| Formula | Case | Method | Remark | Oxygen-17 quadrupolar coupling C_Q [MHz] |
|---|---|---|---|---|
| low-density amorphous InGaZnO<sub>4</sub> (5.53 g/cm³) | O atom (bonded to 2 In, 1 Ga and 1 Zn at 1.86 to 2.40 Å), defect-free quenched configuration #4 | HSE06 on r2SCAN geometries | such values missed their lab check; a learned potential made the glass; the sign means little, as η is near 1 | 1.92 |